Calculated properties

Tetrakis(ethylmethylamido)hafnium adsorbed on a full inhibitor layer of acetic acid (bound by AcOH + NH2* → C2H3O2* + NH3; 4.3 per nm²), less one molecule per cell, on a-Si3N4 with 4.3 NH2/nm² and 4.3 NH/nm² (1.16 nm² surface unit cell, gas-phase pressure of 10 Pa) was studied in transition-state theory on r2SCAN+rVV10 (remark: not checked against measurements; crowded by its periodic images; one patch of a glass that a learned potential made; the slab has a lower form; with estimated vibrations), where its log10 of the fractional coverage of physisorbed or chemisorbed intact molecules in equilibrium with the gas at 250 °C, not counting reactions equals -7.1.
Within transition-state theory on HSE06-D3(BJ)//r2SCAN+rVV10, (2,4-dimethylpentadienyl)(ethylcyclopentadienyl)ruthenium adsorbed on a full inhibitor layer of acetic acid (bound by AcOH + OH* → C2H3O2* + H2O; 3.4 per nm²) on a-SiO2 (4.1 OH/nm²) (1.45 nm² surface unit cell, gas-phase pressure of 10 Pa) (remark: not checked against measurements; crowded by its periodic images; one patch of a glass that a learned potential made; the slab has a lower form; with estimated vibrations) is found to have a log10 of the fractional coverage of physisorbed or chemisorbed intact molecules in equilibrium with the gas at 250 °C, not counting reactions of -8.2.
Within transition-state theory on rev-vdW-DF2//r2SCAN+rVV10, tetrakis(dimethylamido)hafnium adsorbed on a full inhibitor layer of ethanol (bound by EtOH → C2H5O* + ½ H2; 5.7 per nm²), less one molecule per cell, on bare Ru(0001) (1.57 nm² cell, gas at 10 Pa) (remark: not checked against measurements; the inhibitors move aside, over an unknown barrier; with estimated vibrations) is found to have a log10 of the fractional coverage of physisorbed or chemisorbed intact molecules in equilibrium with the gas at 250 °C, not counting reactions of -13.5.
Tetrakis(dimethylamido)hafnium adsorbed on a full inhibitor layer of butanethiol (bound by BuSH → C4H9* + S* + ½ H2; 2.7 per nm²) on bare W(110) (1.48 nm² cell, gas at 10 Pa) was studied in transition-state theory on r2SCAN+rVV10 (remark: not checked against measurements; with estimated vibrations), where its log10 of the fractional coverage of physisorbed or chemisorbed intact molecules in equilibrium with the gas at 250 °C, not counting reactions equals -7.4.